GaTi3C (P4/mbm) by r2SCAN -> volume 14.2 Å³/atom
Cu7Co (Fm-3m) by r2SCAN -> volume 11.5 Å³/atom
Pu2BiK3O9 (Cm) by r2SCAN -> volume 16.3 Å³/atom
Ni5Cs6F16 (Cmce) by r2SCAN+U -> volume 17.9 Å³/atom
Ag2Au8Zn3 (Cmmm) by r2SCAN -> volume 18.1 Å³/atom
NpCsF8 (P4/nmm) by r2SCAN -> volume 17.1 Å³/atom
LiAgPuBr6 (P-31c) by r2SCAN+U -> volume 29.4 Å³/atom
LaNCl3 (P-1) by r2SCAN+rVV10 -> volume 29.0 Å³/atom